Computed values

barium thorium copper selenide (Ba2ThCu2Se5) in C2/m by DFT-HSE06 → calculated band gap 1.57 eV
intermetallic MoWFe4Pt6 in I4/mmm by PET-OMat-S (machine-learned potential) → V/N 14.5 Å³/atom
intermetallic Sc2IrNiPt2 in C2/m by DFT-r2SCAN → DOS within ~0.4 eV of E_F 0.794 states/eV per atom, G_Hill 84.22 GPa, E_Hill 221.1 GPa, isotropic Poisson ratio (VRH) 0.313, polycrystalline longitudinal sound velocity 4.956 km s⁻¹, transverse wave speed c_T in a polycrystalline solid 2.588 km s⁻¹
intermetallic Pd9GaSn2 in P4/mmm, Zn substitutional on Pd (site 4 of 4), 11.1% Zn-doped by DFT-PBEsol → DOS within ~0.4 eV of E_F 0.286 states/eV per atom
AlGa3N2P2 in R3m by r2SCAN+SOC → DOS within ~0.4 eV of E_F 0.063 states/eV per atom
intermetallic SrPtZn in P4/nmm by DFT-HSE06 → DOS within ~0.4 eV of E_F 0.304 states/eV per atom
CdMgSTe in Pmm2, Se substitutional on Te, sublattice concentration 1/8 by CAM-B3LYP → calculated widest band gap in the vicinity of the Fermi level 4.584 eV, calculated HOMO-LUMO gap 4.584 eV
intermetallic ScRuIn in I4mm by DFT-HSE06 → calculated direct gap E_g,dir 1.155 eV
intermetallic Au2Al(010) surface in Cmc2_1, slab thickness = 4.4 Å by BEEF-vdW → work function 4.80 eV
hafnium bismuth antimonide (Hf4Bi3Sb5) in Fmm2 by DFT-r2SCAN → mass density 10.69 g/cc, mean nearest-neighbour distance 3.031 Å, lattice parameter along the a axis 8.391 Å, lattice constant b 8.394 Å, unit-cell edge length c 17.19 Å, mean bond length at the Sb site for 5-fold coordination 3.041 Å
scandium silver tin selenide (ScAgSn2Se4) in P2/m, Au substitutional on Ag, sublattice concentration 1/4 by M06-SX (remark: doubtful: the cells may differ in a second way, such as a distortion that only some of them made, so their differences needn't come from the stated change) → calculated widest band gap in the vicinity of the Fermi level 0.933 eV, calculated HOMO-LUMO gap 0.933 eV
PtSi (platinum monosilicide) in I4/mcm, (100) slab, slab thickness = 8.2 Å by r2SCAN+SOC → calculated band gap 0.00 eV; vs experiment: bulk PtSi (phase not stated): band gap 0 eV (metallic, no gap)
Cd6Pb2Se5Te3 in P1, neutral antisite Se on the Pb sublattice (next to 4 Se and 1 Te), 32 atoms per supercell by DFT (LDA) → calculated widest band gap in the vicinity of the Fermi level 0.469 eV, calculated HOMO-LUMO gap 0.469 eV
intermetallic IrPtNi3Al5(110) surface in P4mm, slab thickness = 8.2 Å by DFT-HSE06 → calculated band gap 0.00 eV
intermetallic Nb3MoCo8 in Cm, neutral vacancy on the Co sublattice (site 2 of 6), 36-atom supercell, referenced to the pure elements by DFT (LDA) (remark: doubtful: it includes the strain energy of another functional's geometry) → formation energy 2.40 eV
cesium lithium cadmium fluoride (Cs2LiCdF6) in Fm-3m by SevenNet-0 (machine-learned potential) → C11 23.25 GPa, C12 25.67 GPa, C44 11.13 GPa, highest zone-center phonon frequency of the computed cell 321.5 cm-1
francium gold chloride (Fr4AuCl3) in Cmmm, neutral antisite Cl on the Au sublattice, 32-atom supercell, referenced to the pure elements by DFT-HSE06 (remark: doubtful: it includes the strain energy of another functional's geometry) → formation energy -3.68 eV
Al6BP7 in R3m, neutral vacancy on the Al sublattice (site 5 of 6), 56 atoms per supercell by DFT (LDA) (remark: doubtful: the moment doesn't fit the electron count, so bands are partly filled on this k-mesh) → net magnetic moment of the simulation cell (spin only) 1.22 Bohr magnetons, maximum local spin moment 0.579 Bohr magnetons
intermetallic Pd8In in I4/mmm by DFT-PBEsol → V/N 15.0 Å³/atom
intermetallic Ir2NiRu5Cu4 in Cm by DFT-HSE06 → calculated band gap 0.00 eV
VOF2 (vanadium(IV) oxyfluoride) in Imm2, two-dimensional (2D) nanosheet, 2 monolayers by HSE06+D3 → ionization potential (IP) 9.03 eV
barium strontium ruthenium oxide (Ba2SrRu3O9) in R-3m by SevenNet-0 (machine-learned potential) → bulk modulus B 103 GPa
Gd3CuO6 in P-1 by LDA+U+SOC → magnetization M 2.08 Bohr magnetons per atom
yttrium iron platinum germanide (Y2FePt3Ge4) in P-4m2, Ir substitutional on Pt (4-fold site), sublattice concentration 1/12 by HSE12s → DOS within ~0.4 eV of E_F 0.345 states/eV per atom
manganese platinum selenide (MnPt2Se6), neutral antisite Se on the Pt sublattice in a sheet, 27-atom supercell, referenced to the pure elements by mBEEF (remark: doubtful: it includes the strain energy of another functional's geometry) → formation energy 2.31 eV
yttrium zirconium nitride (YZrN2) in R-3m, (10-10) slab, slab thickness = 9.5 Å by DFT-PBEsol → DOS within ~0.2 eV of E_F 0.443 states/eV per atom
CdZn2O3 in P21, neutral Zn vacancy (site 1 of 2), 24-atom cell by HLE17 → net magnetic moment of the simulation cell (spin only) 1.988 Bohr magnetons, maximum local spin moment 0.451 Bohr magnetons
YCuAs2 in I4/mmm by SevenNet-l3i5 (machine-learned potential) (remark: without LO-TO splitting) → highest Γ-point phonon frequency 191 cm-1
rock salt magnesium selenide in Fm-3m, Au substitutional on Mg, sublattice concentration 1/16 by DFT-r2SCAN → calculated widest band gap in the vicinity of the Fermi level 1.209 eV, calculated HOMO-LUMO gap 0.000 eV; vs experiment: undoped MgSe (zincblende, F-43m): band gap 4.0 eV
RuLaAsO in P4/nmm by DFT (LDA) → DOS within ~0.2 eV of E_F 0.288 states/eV per atom
YScInN3 in Pmmn, (010) surface, 4.7 Å film by DFT-r2SCAN → ionization potential (IP) 3.90 eV
TiZrSe2Te2, neutral antisite Te on the Se sublattice in a sheet, 36 atoms per supercell by DFT-HSE06 → work function 5.00 eV